Calculated properties

At the DFT (r2SCAN) level, a rhombohedral Pb4S2SeTe(10-10) slab (R-3m, no. 166) (slab thickness = 5.0 Å) shows an ionization potential of 5.0 eV.
According to DFT (r2SCAN), monoclinic RbCsO2Cl (Cm, no. 8) has a cell volume per atom of 29 Å³ per atom.
At the MS-B86bl level, a neutral missing Ba atom (v(Ba)) in cubic SnBaF6 (Fm-3m, no. 225) (supercell of 32 atoms) shows a total magnetic moment per cell of 2 μB and a maximum local spin moment of 0.226 μB.
According to DFT (r2SCAN), a tetragonal ZnBeGe2As4(100) slab (I-42m, no. 121) (slab thickness = 13.8 Å) has a work function of 4.6 eV.
According to HISS, the (001) surface of AgInBi (Immm) (11.7 Å film) (remark: doubtful: it includes the strain energy of another functional's geometry) has a surface energy per unit area of 0.6 J/m².
At the DFT-PBEsol level, tetragonal Co3Ti (I4/mmm, no. 139) shows a unit-cell edge length a of 3.548 Å, a length of lattice vector c of 7.188 Å, a ρ of 8.246 g/cm^3, an average nearest-neighbor distance ⟨dNN⟩ of 2.509 Å and an avg. distance from Ti to its 12 NNs of 2.520 Å.
According to MACE-MPA-0 (machine-learned potential), cubic CoNb3 (Pm-3n, no. 223) has a bulk modulus K of 206 GPa.
According to TASK, Ga at the Pt position (Ga(Pt)) (site 2 of 5) in tetragonal Zn3Pt12Nb (P4/mmm, no. 123) (sublattice concentration 1/24) has a D(E) averaged from about 0.4 eV below to about 0.4 eV above EF of 0.550 states/eV per atom.
According to DFT (r2SCAN), a neutral Rh-on-Nb antisite (Rh(Nb)) (site 1 of 7) in orthorhombic Rh3Nb13 (Amm2, no. 38) (supercell of 32 atoms) has a D(E) averaged from about 0.4 eV below to about 0.4 eV above EF of 0.800 states/eV per atom.
According to DFT (r2SCAN), a neutral Fe-on-Rh antisite (Fe(Rh)) in cubic RhFe4Cr (F-43m, no. 216) (supercell of 24 atoms) has a D(E) averaged from about 0.4 eV below to about 0.4 eV above EF of 0.811 states/eV per atom, a spin polarization near the Fermi level of 30.63 %, a total magnetic moment per cell of 60.16 μB and a maximum local spin moment of 3.130 μB.
According to DFT-PBEsol, a neutral missing Ti atom (v(Ti)) in hexagonal Ti2SiN (P63/mmc, no. 194) (32-atom host supercell, chemical potentials taken from the elemental phases) has a formation energy E_f of 3.4 eV.
According to hybrid DFT (HSE06), the (010) surface of ScTiIr (Pnma) (8.6 Å film) (remark: doubtful: it includes the strain energy of another functional's geometry) has a surface energy per unit area of 1.9 J/m².